Computed values

ZrRu(100)/rhombohedral Ga2O3(01-12)
functional: r2SCAN+rVV10
remark: this method failed a lab check: work of separation
work of separation: 3.14 J m⁻²

Nb5Te4(100) on cubic ZrO2(110)
functional: r2SCAN+rVV10 with HSE06 band edges
remark: this method failed a lab check: a barrier's change between two metals on one substrate
barrier height ΦBn: 0.47 eV
barrier height ΦBp: 4.53 eV

LaRh(010)/cubic LaAlO3(110)
functional: r2SCAN+rVV10
remark: this method failed a lab check: work of separation
work of separation: 1.05 J m⁻²

a-MgO/InAs insulator-semiconductor interface
functional: dielectric-dependent PBE0
remark: a learned potential made the glass; this method failed its lab check
theoretical Eg,ins: 5.660 eV

cubic HfO2(110)/LiCoO2(0001)
functional: r2SCAN+rVV10
work of separation: 2.13 J m⁻²
minimum interfacial distance: 1.78 Å
interface dipole: 1.93 eV

Zn0.3125Hg0.6875Te/CdTe heterojunction, coherently strained to (001)-oriented CdTe
functional: HSE06 + SOC
conduction-band offset (CdTe minus Zn0.3125Hg0.6875Te): 0.696 eV
valence-band offset (Zn0.3125Hg0.6875Te minus CdTe): 0.394 eV
theoretical band gap of Zn0.3125Hg0.6875Te: 0.176 eV
theoretical band gap of CdTe: 1.266 eV

Si(110)–NiSi interface, with segregated P
functional: r2SCAN with HSE06 band edges
remark: this method failed its lab check
barrier height ΦBn: 0.35 eV
barrier height ΦBp: 0.77 eV

Mg0.125Cd0.875Se/ZnTe0.8125Se0.1875 heterojunction, coherently strained to (001)-oriented ZnTe
functional: HSE06 + SOC
conduction-band offset (ZnTe0.8125Se0.1875 minus Mg0.125Cd0.875Se): 0.989 eV
valence-band offset (Mg0.125Cd0.875Se minus ZnTe0.8125Se0.1875): -0.823 eV
theoretical band gap of Mg0.125Cd0.875Se: 1.615 eV
theoretical band gap of ZnTe0.8125Se0.1875: 1.780 eV

BaHI(001) on a BeTe(110) substrate
functional: r2SCAN+rVV10 with HSE06 band edges
valence-band offset (BaHI minus BeTe): -0.69 eV
conduction-band offset (BaHI minus BeTe): 0.42 eV

F-43m AlAs(110) on P-3m1 HfS2(0001)
functional: r2SCAN+rVV10 with HSE06 band edges
valence-band offset (AlAs minus HfS2): 0.93 eV
conduction-band offset (AlAs minus HfS2): 1.06 eV

GaSb/In0.375Al0.625As0.5Sb0.5 heterojunction, coherently strained to (001)-oriented GaSb
functional: HSE06 + SOC
conduction-band offset (In0.375Al0.625As0.5Sb0.5 minus GaSb): 0.120 eV
valence-band offset (GaSb minus In0.375Al0.625As0.5Sb0.5): 0.482 eV
theoretical band gap of GaSb: 0.589 eV
theoretical band gap of In0.375Al0.625As0.5Sb0.5: 1.191 eV

Hf2Si on Si(111), with segregated Se
functional: r²SCAN
interfacial energy: 0.83 J m⁻²